formula & symmetry & case & method & remark & result \\
\hline
intermetallic ScPtBi & F$\bar{4}$3m, no. 216 & - & r²SCAN+rVV10 & - & rigidity modulus 49 GPa; elastic modulus 129 GPa \\
HgZn2Se3 & Imm2 & temperature: 600, bands: hse06, carriers: electrons, doping: 19 & AMSET without the carriers' screening of phonons (r²SCAN's bands fitted to HSE06's, with spin-orbit coupling) & - & AMSET thermopower at n = 10¹⁹ cm⁻³ and T = 600 K -132 μV/K; AMSET power factor at 600 K and optimal electron doping 3.6 μW/(cm K²); AMSET-calculated best-axis power factor (PF) at 600 K, maximized over electron concentration 3.8 μW/(cm K²); ratio of the maximum n-type power factor along the best axis to the worst-axis power factor at the same carrier concentration (AMSET, 600 K) 1.1; maximum n-type thermoelectric figure of merit at 600 K for an assumed κ$_{L}$ 0.18 \\
Ag2ZnGeS4 & Pc & temperature: 300 & r2SCAN & - & r2SCAN-BTE phonon thermal conductivity at 300 K, maximised over all directions 0.70 W/m·K; isotopically pure average lattice thermal conductivity at 300 K (r2SCAN, BTE) 0.65 W/m·K; relative weight of four-phonon processes in the scattering of heat-conducting phonons at 300 K (r2SCAN Boltzmann transport) 23.0 %; Λ at κ$_{cum}$/κ$_{L}$ = 0.5 (r2SCAN phonon BTE, 300 K) 20.1 nm; κ$_{L}$ along a at 300 K (BTE, r2SCAN) 0.67 W/m·K; lattice thermal conductivity along the b axis at 300 K (BTE, r2SCAN) 0.58 W/m·K \\
Ba2VN3 & Cmce & - & HSE06 with spin-orbit coupling where it matters, at 300 K & - & HSE06 density-of-states hole mass m$_{dh}$ 1.56 m_0; electron density-of-states effective mass (HSE06) 0.95 m_0 \\
Al$_{4}$GeSb$_{2}$Te & I$\bar{4}$2m, no. 121 & - & perturbation theory (r²SCAN) & - & AMSET input high-frequency relative permittivity 10.1 \\
intermetallic Ta$_{6}$RhAu & Pm$\bar{3}$, no. 200 & - & r2SCAN & - & hyperbolic bandwidth 0.00 eV; C*$_{ab}$ 1.7; color coordinate L* 84; CIELAB a* 0.00; b* -2; minimum plasma frequency over polarization directions 3.16 eV \\
YPdZn & P-62m & - & r2SCAN & - & rigidity modulus 26 GPa; elastic modulus 72 GPa \\
intermetallic MgGa & I4$_{1}$/a, no. 88 & - & r2SCAN & - & r2SCAN square-wire resistivity ρ (w = 8 nm, T = 300 K, any SOC correction included) 37.9 μΩ-cm; τ$_{Drude}$ (300 K, r2SCAN, SOC-corrected where applicable) 8.3 fs; phonon contribution to the resistivity at 77 K from Ziman's formula with the r2SCAN functional and any spin-orbit coupling (SOC) correction 4.23 μΩ-cm; plasma frequency (r2SCAN, with any SOC correction) 5.04 eV; (1/ρ)(dρ/dT) of the phonon-limited resistivity at 300 K in r2SCAN with any SOC correction 0.355 % per K; resistivity anisotropy ρ$_{max}$/ρ$_{min}$ 1.71 \\
Mn$_{7}$F$_{16}$ (manganese fluoride) & C2/m, no. 12 & - & r2SCAN & - & bulk modulus B 65 GPa \\
Zr$_{3}$Zn$_{2}$O (zirconium zinc oxide) & P4$_{1}$32, no. 213 & (211) surface plane & r2SCAN & - & surface energy 1.75 J/m2 \\
MgCdZn2O4 & Pc & - & HSE06 & - & theoretical minimum direct band gap 2.60 eV; volumetric mass density 5.35 g cm⁻³; ΔE vs. competing phases 31 meV per atom \\
intermetallic Fe$_{3}$GaAl & R$\bar{3}$m, no. 166 & (10$\bar{1}$1) surface plane & r2SCAN & - & workfunction 4.35 eV \\
YTa$_{3}$O$_{9}$ (yttrium tantalum oxide) & P2$_{1}$/m, no. 11 & - & HSE06 & - & theoretical minimum direct band gap 5.09 eV; theoretical band-gap energy (incl. SOC) 4.89 eV \\
Hg$_{4}$SeS$_{3}$ & R3m, no. 160 & - & r2SCAN & - & net spin moment 0.00 μB per atom \\
Ti$_{2}$Si$_{2}$O$_{7}$ & C2/m, no. 12 & - & PBEsol & - & average volume per atom 10.9 Å³ per atom \\
Ba$_{2}$Ga$_{6}$O$_{11}$ (barium gallium oxide) & Pnnm, no. 58 & - & PBE0 & - & net spin moment 0.00 μB per atom \\
intermetallic HfRe & Pm$\bar{3}$m, no. 221 & (210) surface plane & r2SCAN & - & workfunction 3.94 eV \\
Sn$_{3}$GeO$_{5}$ & P2$_{1}$, no. 4 & - & r2SCAN & - & net spin moment 0.00 μB per atom \\
Ga$_{6}$MoO$_{12}$ (gallium molybdenum oxide) & R$\bar{3}$, no. 148 & - & r²SCAN, Reuss's bound at 300 K & - & r2SCAN-calculated K$_{Reuss}$ at 300 K 211.6 GPa \\
intermetallic Tb$_{6}$RhCd$_{5}$ & Immm, no. 71 & (110) surface plane & r2SCAN & perhaps lowered by a distortion & surface energy 1.06 J/m2 \\
PbNiF$_{6}$ (lead nickel fluoride) & R$\bar{3}$, no. 148 & - & r2SCAN & - & Λ at κ$_{cum}$/κ$_{L}$ = 0.5 (r2SCAN phonon BTE, 300 K) 27.4 nm; relative weight of four-phonon processes in the scattering of heat-conducting phonons at 300 K (r2SCAN Boltzmann transport) 10.7 % \\
SrGeTeO$_{6}$ & P312, no. 149 & - & PBEsol & - & rigidity modulus 53 GPa; elastic modulus 136 GPa \\
CaCu3Fe2Sb2O12 & Pn-3 & - & r²SCAN+U+rVV10 & - & net spin moment 0.35 μB per atom \\
Fe$_{8}$C (iron carbide) & I4/mmm, no. 139 & - & r2SCAN & - & volumetric mass density 7.60 g cm⁻³; ΔE vs. competing phases 54 meV per atom; cohesive energy E$_{c}$ 4.94 eV per atom; N(E$_{F}$) 0.46 per eV per atom \\